Simulation summary

gaseous AsS, name: arsenic monosulfide | ωB97X-D3(BJ) | As–S interatomic distance 1.995 angstrom
gaseous AsS2⁻, singlet, anion of: arsenic disulfide | ωB97X-D3(BJ) | As(center)–S(ligand) distance 2.083 angstrom | θ(S–As–S) 113 °
gaseous As(SH)2⁺, singlet, cation of: bis(sulfanyl)arsenic | ωB97X-D3(BJ) | As(center)–S(ligand) distance 2.120 angstrom | θ(S–As–S) 97 °
gaseous AsS⁻, triplet, anion of: arsenic monosulfide | ωB97X-D3(BJ) | As–S interatomic distance 2.101 angstrom